Compound & System & Functional & Remark & Shortest bond length Ti-N [Å] & Longest bond length Ti-N [Å] & Shortest bond length Ti-O (to the surface) [Å] & Longest bond length Ti-O (to the surface) [Å] & Height above the adsorbate-free surface's top heavy atom [Å] \\
\hline
hydroxylated anatase TiO2(001), with 4.7 terminal OH per nm² & Ti atom (in C6H16N2Ti; bonded to 2 N, and to 2 O of the surface) of the adsorbed product of the step O-H* + O-Ti(NEtMe)3* → (O)2Ti(NEtMe)2* + HNEtMe (earlier: Ti(NEtMe)4 binds at O-H and loses NEtMe as HNEtMe), coverage 0.78 per nm² & r2SCAN+rVV10 & the real surface's full reconstruction is left out; the product may have lower forms & 1.86 & 1.88 & 1.88 & 1.91 & 1.0 \\